{"formula": "baddeleyite-type hafnium oxide", "case": "rhodium incorporated on the hafnium sublattice (RhHf), spin magnetic moments of 1 and 0 μB in charge states 0 and -1, respectively", "xc": "DD-r2SCAN", "remark": "the host also self-traps holes; such values missed their lab check", "emission bandwidth at 0 K for hole capture by a center of charge -1 [eV]": 0.50}